Computed values

[r2SCANh] Ca₈Mg₈Ti₃Si₅O₃₂ (Pm, #6): volume per atom = 12 Å^3/atom
[r2SCAN+U] TlCrF₃ (C222₁, #20): largest site-resolved magnetic moment = 3.06 μB, magnetization = 0.00 T, E(lowest non-FM order) − E(FM) = -15 meV per magnetic atom